{"formula": "ferroelectric orthorhombic HfO₂", "case": "yttrium substitutional on hafnium, charge +1, spin 1, about C1 symmetry, nucleus: O with 2 Hf at 2.11 to 2.14 Å, 1 O at 2.32 Å and 1 Y at 2.37 Å, 4.39 Å from the atom with the most spin", "xc": "PBEsol on HSE06 geometries", "remark": "a lower, rearranged state exists; the defect's images may have set the spin's place; the electron may be partly the host's own", "isotropic hyperfine interaction with the oxygen-17 nucleus [MHz]": -14.3, "anisotropic part b of the ¹⁷O hyperfine interaction (A∥ = a_iso + 2b) [MHz]": -32.8, "e²qQ/h for ¹⁷O [MHz]": -6.41, "spin-up minus spin-down electron count in the atom's Voronoi cell [electrons]": 0.431}